Simulation summary

HfZrO4 (space group Pc), vacancy of Hf, polar orthorhombic phase, Hf and Zr in alternate (001) planes, charge -4, atom: Zr with 7 O at 1.96 to 2.43 Å, 3.6 Å from the defect by r²SCAN ΔSCF (remark: such values missed their lab check, which had only other elements) -> Zr 3d core-level shift (CLS) referenced to the ideal bulk crystal -0.84 eV, Zr 3d BE shift due to initial-state effects, relative to the perfect lattice -0.86 eV, final-state contribution to the Zr 3d core-level shift relative to the perfect crystal 0.02 eV
clean W(110), reaction Mo(MeCp)(CO)2(NO) → O* + C8H7MoNO2* (Mo(MeCp)(CO)2(NO) = dicarbonyl(methylcyclopentadienyl)(nitrosyl)molybdenum) at a full inhibitor layer of bis(dimethylamino)dimethylsilane (bound by SiMe2(NMe2)2 → SiC4H12N* + C2H6N*; 1.3 per nm²), less one molecule per cell,, simulation cell cross-section 1.48 nm² by optB88-vdW//r²SCAN+rVV10 (remark: not checked against measurements) -> reaction energy before product desorption, relative to the separated reactants -9.77 eV